Simulation summary

Formula, Method, Result
P6/mmm NdGa2(10-12) on I-42m Cu2CdSiTe4(001), r²SCAN+rVV10, shortest distance across 2.44 Å; interface dipole -1.83 eV
I4/mmm Pt2Si(100) on P-4m2 InGaAs2(100) [zincblende (110)], r²SCAN+rVV10, shortest distance across 2.44 Å; interface dipole 0.998 eV
Pnma NiGe(001) on P63/mmc SrCuAs(10-10), r²SCAN+rVV10, shortest distance across 2.38 Å; interface dipole 0.954 eV
P4/mbm Hf3Ge2(110) on Pnma GeS(001), r²SCAN+rVV10, shortest distance across 2.53 Å; interface dipole -0.187 eV
P-3m1 PtSe2(0001) on Pnnm Bi2O2S(110), r²SCAN+rVV10, shortest distance across 3.32 Å; interface dipole 0.346 eV
P63/mmc TaS2(0001) on Pnma SrCO3(100), r²SCAN+rVV10, shortest distance across 2.84 Å; interface dipole 0.138 eV
Fddd Sc2S3(001) on Pn-3m Cu2O(110), r²SCAN+rVV10, shortest distance across 2.05 Å
Pm-3n V3Sn(100) on Fm-3m RbI(100), r²SCAN+rVV10, shortest distance across 2.82 Å; interface dipole 1.22 eV